First-principles data

compound, system, theory, remark, result
cluster of 4 Pd atoms on the clean Ti termination of TiN(111), "minimum-energy configuration found, non-reacted with the surface", RPBE, "the same calculation in r2SCAN+rVV10 missed its lab check; a larger cell may hold a lower, longer shape; the program warned about an electronic state; the slab's magnetism may be an artefact", "E_b = [n E_adatom/slab − E_cluster/slab − (n − 1) E_slab]/n 0.10 eV; single-atom removal energy, referenced to an isolated adatom on the surface 0.18 eV"
4-atom Pt cluster on the W(110) surface, "minimum-energy configuration found, non-reacted with the surface", r2SCAN+rVV10, this method missed its lab check, "E_b = [n E_adatom/slab − E_cluster/slab − (n − 1) E_slab]/n 0.14 eV; single-atom removal energy, referenced to an isolated adatom on the surface 0.26 eV; formation energy per atom relative to the bulk metal -0.92 eV; binding energy per atom relative to free atoms (positive = bound) 7.02 eV; binding energy relative to separate adsorbed clusters of 2 and 2 atoms (positive if bound) 0.44 eV"
"Ta cluster of 2 atoms on the Si(111) surface, each top Si site bearing a single CH3", "minimum-energy configuration found, non-reacted with the surface", DFT-PBEsol, the same calculation in r2SCAN+rVV10 missed its lab check; may include a change of the surface itself; rests on an intact structure that is metastable against reacting with the surface; a lower structure may have been missed, "E_b = [n E_adatom/slab − E_cluster/slab − (n − 1) E_slab]/n 3.08 eV; single-atom removal energy, referenced to an isolated adatom on the surface 6.16 eV"
a 4-atom Pd cluster on Ru(0001), "lowest form found, unreacted with the surface", RPBE, "the same calculation in r2SCAN+rVV10 missed its lab check; a larger cell may hold a lower, longer shape", "E_b = [n E_adatom/slab − E_cluster/slab − (n − 1) E_slab]/n 0.16 eV; single-atom removal energy, referenced to an isolated adatom on the surface 0.23 eV; binding energy per atom relative to free atoms (positive = bound) 3.23 eV; binding energy relative to separate adsorbed clusters of 2 and 2 atoms (positive if bound) 0.35 eV"
"a 4-atom In cluster on a free monolayer of MoS2, with one top S in 16 missing", "lowest form found, unreacted with the surface", r2SCAN+rVV10, this method missed its lab check; each separated part has a vacancy of its own; the flat form isn't level, "E_b = [n E_adatom/slab − E_cluster/slab − (n − 1) E_slab]/n -0.28 eV; single-atom removal energy, referenced to an isolated adatom on the surface -0.34 eV; binding energy relative to separate adsorbed clusters of 2 and 2 atoms (positive if bound) -0.46 eV"
cluster of 4 Mo atoms on the clean W termination of WC(0001), "minimum-energy configuration found, non-reacted with the surface", r2SCAN+rVV10, this method missed its lab check, "E_b = [n E_adatom/slab − E_cluster/slab − (n − 1) E_slab]/n 0.47 eV; single-atom removal energy, referenced to an isolated adatom on the surface 1.08 eV; formation energy per atom relative to the bulk metal 0.94 eV; binding energy per atom relative to free atoms (positive = bound) 5.05 eV; binding energy relative to separate adsorbed clusters of 2 and 2 atoms (positive if bound) 1.48 eV"
a 2-atom Bi cluster on monolayer WSe2, "lowest form found, unreacted with the surface", r2SCAN+rVV10, this method missed its lab check, "E_b = [n E_adatom/slab − E_cluster/slab − (n − 1) E_slab]/n 1.03 eV; single-atom removal energy, referenced to an isolated adatom on the surface 2.06 eV; binding energy per atom relative to free atoms (positive = bound) 1.32 eV"
supported Rh_6 cluster on bare MgO(100), "minimum-energy configuration found, non-reacted with the surface", DFT-PBEsol, the same calculation in r2SCAN+rVV10 missed its lab check; the program warned about an electronic state, "E_b = [n E_adatom/slab − E_cluster/slab − (n − 1) E_slab]/n 2.40 eV; single-atom removal energy, referenced to an isolated adatom on the surface 3.21 eV; formation energy per atom relative to the bulk metal 2.30 eV; binding energy per atom relative to free atoms (positive = bound) 4.38 eV; binding energy relative to separate adsorbed clusters of 4 and 2 atoms (positive if bound) 4.89 eV; binding energy relative to separate adsorbed clusters of 3 and 3 atoms (positive if bound) 5.11 eV"
adsorbed tungsten cluster of 5 atoms on clean α-MoO3(010), "minimum-energy configuration found, non-reacted with the surface", r2SCAN+rVV10, this method missed its lab check; an atom lies within the surface; may include a change of the surface itself; a much lower form may have been missed; rests on an intact structure that is metastable against reacting with the surface, E_b = [n E_adatom/slab − E_cluster/slab − (n − 1) E_slab]/n -0.37 eV
6-atom Cu cluster on α-cristobalite SiO2(101) at 4.9 Cl nm⁻², "minimum-energy configuration found, non-reacted with the surface", DFT-PBEsol, the same calculation in r2SCAN+rVV10 missed its lab check, E_b = [n E_adatom/slab − E_cluster/slab − (n − 1) E_slab]/n 2.15 eV; formation energy per atom relative to the bulk metal 1.76 eV; binding energy per atom relative to free atoms (positive = bound) 2.31 eV
supported Al_5 cluster on bare GaAs(110), "minimum-energy configuration found, non-reacted with the surface", DFT-PBEsol, the same calculation in r2SCAN+rVV10 missed its lab check; the flat form isn't level, E_b = [n E_adatom/slab − E_cluster/slab − (n − 1) E_slab]/n 0.56 eV; formation energy per atom relative to the bulk metal 0.73 eV; binding energy per atom relative to free atoms (positive = bound) 3.08 eV; binding energy relative to separate adsorbed clusters of 3 and 2 atoms (positive if bound) 1.21 eV
adsorbed copper cluster of 3 atoms on single-layer MoTe2, "minimum-energy configuration found, non-reacted with the surface", DFT-PBEsol, the same calculation in r2SCAN+rVV10 missed its lab check, "E_b = [n E_adatom/slab − E_cluster/slab − (n − 1) E_slab]/n 0.52 eV; single-atom removal energy, referenced to an isolated adatom on the surface 0.87 eV; formation energy per atom relative to the bulk metal 1.81 eV; binding energy per atom relative to free atoms (positive = bound) 2.27 eV"
3-atom Ru cluster on bare Ta-terminated θ-TaN(0001), "minimum-energy configuration found, non-reacted with the surface", r2SCAN+rVV10, this method missed its lab check; the program warned about an electronic state; the slab's magnetism may be an artefact, "E_b = [n E_adatom/slab − E_cluster/slab − (n − 1) E_slab]/n -0.23 eV; single-atom removal energy, referenced to an isolated adatom on the surface -0.33 eV; formation energy per atom relative to the bulk metal -0.08 eV; binding energy per atom relative to free atoms (positive = bound) 6.75 eV"
supported Ta_2 cluster on bare RuO2(110), "putative ground state, reactive adsorption included", RPBE, "the same calculation in r2SCAN+rVV10 missed its lab check; it reacts with the surface, and a lower structure may well be missing; the slab's magnetism may be an artefact", E_b = [n E_adatom/slab − E_cluster/slab − (n − 1) E_slab]/n -0.05 eV; formation energy per atom relative to the bulk metal -2.88 eV; binding energy per atom relative to free atoms (positive = bound) 10.35 eV
Ru_4 on 2D hexagonal BN (monolayer), "minimum-energy configuration found, non-reacted with the surface", rev-vdW-DF2, the same calculation in r2SCAN+rVV10 missed its lab check, "E_b = [n E_adatom/slab − E_cluster/slab − (n − 1) E_slab]/n 2.32 eV; single-atom removal energy, referenced to an isolated adatom on the surface 3.58 eV; formation energy per atom relative to the bulk metal 3.65 eV; binding energy per atom relative to free atoms (positive = bound) 3.51 eV; binding energy relative to separate adsorbed clusters of 2 and 2 atoms (positive if bound) 4.19 eV"
a 3-atom Ir cluster on monolayer 1T-SnS2, "lowest form found, including any reaction with the surface", DFT-PBEsol, "the same calculation in r2SCAN+rVV10 missed its lab check; it reacts with the surface, and a lower structure may well be missing", E_b = [n E_adatom/slab − E_cluster/slab − (n − 1) E_slab]/n 0.85 eV; formation energy per atom relative to the bulk metal 0.76 eV; binding energy per atom relative to free atoms (positive = bound) 7.62 eV
m-HfO2(-111)-supported Ta_4 cluster (bare support), "minimum-energy configuration found, non-reacted with the surface", HSE06+D3(BJ)//r2SCAN+rVV10, the same calculation in r2SCAN+rVV10 missed its lab check; rests on an intact structure that is metastable against reacting with the surface, E_b = [n E_adatom/slab − E_cluster/slab − (n − 1) E_slab]/n 2.24 eV; binding energy relative to separate adsorbed clusters of 2 and 2 atoms (positive if bound) 3.85 eV
"a 2-atom W cluster on hydroxylated α-Al2O3(0001), with 15.3 bridging OH per nm²", "lowest form found, unreacted with the surface", HSE06+D3(BJ)//r2SCAN+rVV10, the same calculation in r2SCAN+rVV10 missed its lab check; may include a change of the surface itself; rests on an intact structure that is metastable against reacting with the surface, "E_b = [n E_adatom/slab − E_cluster/slab − (n − 1) E_slab]/n 1.63 eV; single-atom removal energy, referenced to an isolated adatom on the surface 3.25 eV; binding energy per atom relative to free atoms (positive = bound) 2.72 eV"
supported Ta_2 cluster on bare TiC(100), "minimum-energy configuration found, non-reacted with the surface", r2SCAN+rVV10, this method missed its lab check, "E_b = [n E_adatom/slab − E_cluster/slab − (n − 1) E_slab]/n 0.29 eV; single-atom removal energy, referenced to an isolated adatom on the surface 0.57 eV; formation energy per atom relative to the bulk metal 2.32 eV; binding energy per atom relative to free atoms (positive = bound) 5.98 eV"
1T-PtSe2-monolayer-supported Al3 cluster, "minimum-energy configuration found, non-reacted with the surface", r2SCAN+rVV10, this method missed its lab check; rests on an intact structure that is metastable against reacting with the surface, "E_b = [n E_adatom/slab − E_cluster/slab − (n − 1) E_slab]/n 0.33 eV; single-atom removal energy, referenced to an isolated adatom on the surface 0.80 eV; formation energy per atom relative to the bulk metal 1.39 eV; binding energy per atom relative to free atoms (positive = bound) 2.35 eV"
a 4-atom Ir cluster on Ir(111), "lowest form found, unreacted with the surface", RPBE, "the same calculation in r2SCAN+rVV10 missed its lab check; a larger cell may hold a lower, longer shape", "E_b = [n E_adatom/slab − E_cluster/slab − (n − 1) E_slab]/n 0.59 eV; single-atom removal energy, referenced to an isolated adatom on the surface 0.62 eV; formation energy per atom relative to the bulk metal 1.22 eV; binding energy per atom relative to free atoms (positive = bound) 5.31 eV; binding energy relative to separate adsorbed clusters of 2 and 2 atoms (positive if bound) 1.01 eV"
supported W_4 cluster on bare AlN(10-10), "minimum-energy configuration found, non-reacted with the surface", rev-vdW-DF2, the same calculation in r2SCAN+rVV10 missed its lab check, "E_b = [n E_adatom/slab − E_cluster/slab − (n − 1) E_slab]/n 2.16 eV; single-atom removal energy, referenced to an isolated adatom on the surface 2.56 eV; formation energy per atom relative to the bulk metal 2.83 eV; binding energy per atom relative to free atoms (positive = bound) 5.91 eV; binding energy relative to separate adsorbed clusters of 2 and 2 atoms (positive if bound) 2.08 eV"
Rh_4/β-Mo2N(001) (bare surface), "minimum-energy configuration found, non-reacted with the surface", DFT-PBEsol, the same calculation in r2SCAN+rVV10 missed its lab check, E_b = [n E_adatom/slab − E_cluster/slab − (n − 1) E_slab]/n 0.05 eV; formation energy per atom relative to the bulk metal 0.62 eV; binding energy per atom relative to free atoms (positive = bound) 6.06 eV
a 4-atom Sb cluster on monolayer WS2, "lowest form found, unreacted with the surface", DFT-PBEsol, the same calculation in r2SCAN+rVV10 missed its lab check, "E_b = [n E_adatom/slab − E_cluster/slab − (n − 1) E_slab]/n 2.48 eV; single-atom removal energy, referenced to an isolated adatom on the surface 4.06 eV; binding energy per atom relative to free atoms (positive = bound) 2.68 eV; binding energy relative to separate adsorbed clusters of 2 and 2 atoms (positive if bound) 3.45 eV"